First-principles data

AlAuCa (P-62m, No. 189) by DFT-PBEsol → volume 21 Å³ per atom
CoRh3 (Pm-3m, No. 221) by OFR2 → volume 13 Å³ per atom
Al2FeIr2PtTi2 (P-4m2, No. 115) by DFT-HSE06 → volume 14 Å³ per atom
HfTiS6 (Pm) by r²SCAN+D3(BJ) → volume 19 Å³ per atom